Computed values

crystal & symmetry & case & functional & remark & result & measured \\
\hline
Mg2V2O7 & C2/m & -1.5% biaxial strain in the (100) plane & r2SCAN+D3(BJ) & - & theoretical direct band gap 3.176 eV & - \\
Y$_2$S$_3$ & C2/m & - & WC & doubtful: it includes the strain energy of another functional's geometry & ΔE$_f$ -2.1 eV atom⁻¹ & Y2S3 (P21/m): formation enthalpy = -1180 kJ/mol (298 K) \\
BiInSb$_2$Te$_6$ & Imm2 & - & r2SCAN meta-GGA & - & softest optical mode frequency at q = 0 (negative if unstable) 23.17 1/cm & - \\
Cs2BiOF5 & I4mm & on the lattice of Cs2VOF5 & r2SCAN+D3(BJ)-ATM & - & theoretical direct band gap 2.231 eV & - \\
KTlS$_5$ & Cm & - & MACE-MPA-0 (machine-learned potential) & - & Hill-averaged shear modulus G$_H$ 4.15 GPa; VRH Young's modulus 10.33 GPa; polycrystalline Poisson's ratio ν (Hill average) 0.245; longitudinal acoustic velocity (polycrystalline average) 1.985 km s⁻¹; S-wave velocity of the polycrystalline material 1.153 km s⁻¹; Debye temperature from elastic wave velocities 121.6 K & - \\
Ca$_2$MgTe$_3$ & Cmcm & - & DFT (PBEsol) & - & mean atomic volume 36 Å³/atom & - \\
Zr$_2$SnN & R3m & constrained to the Ti$_2$SnN lattice & LDA+SOC & - & DOS within ~0.2 eV of E$_F$ 0.298 states/eV per atom; mean carrier speed at the Fermi energy 6.903 10⁵ m/s & - \\
Ga4SnSb2S & I-42m & - & r2SCAN meta-GGA & - & softest optical mode frequency at q = 0 (negative if unstable) 59.55 1/cm; orientation-averaged phonon thermal conductivity at room temperature 7.990 W/m-K; κ$_{lat}$ ⊥ c at room temperature 8.436 W/m-K; c-axis lattice thermal conductivity at room temperature 7.097 W/m-K; κ$_l$,avg (300 K, no isotope scattering) 8.104 W/m-K & - \\
Sr$_2$AuCu & Amm2 & - & DFT (PBEsol) & - & ΔE$_f$ -0.4 eV atom⁻¹ & - \\
ordered In$_{0.5}$Al$_{0.5}$Pb & P4/mmm & - & r2SCAN-L & - & DOS within ~0.2 eV of E$_F$ 0.469 states/eV per atom; mean carrier speed at the Fermi energy 9.698 10⁵ m/s & - \\
tetragonal KCsLiVTe₄ & No. 82 & - & HSE06 hybrid DFT & - & mean atomic volume 40 Å³/atom & - \\
Li3TaSe2Te2 & Cmm2 & +0.75% uniaxial strain along [010] & DD-r2SCANH & - & theoretical direct band gap 4.118 eV & - \\